First-principles data

Formula; Case; Theory; Remark; Initial-state Zr 3d binding-energy shift from the perfect crystal (one atom 3.0 Å from the defect's centre) [eV]
zircon (ZrSiO4); (La_Zr–v_O) defect complex, in the q = +1 charge state; DFT-r2SCAN; such values missed their lab check, which had only other elements; 0.44